DFT results

rutile TiO2 (P42/mnm), Ni on Ti's site, charge +2, spin 1, about Cs symmetry, nucleus: Ni with 6 O at 1.85 to 1.87 Å, part of the defect, 1.86 Å from the atom with the most spin | r2SCAN on HSE06 geometries (remark: transition-metal guests' couplings missed their lab check; a lower, rearranged state exists; the ground state is unsure; the orbital term is left out, and may be large) | ⁶¹Ni anisotropic hyperfine interaction constant b (A_∥ = a + 2b) -2.54 MHz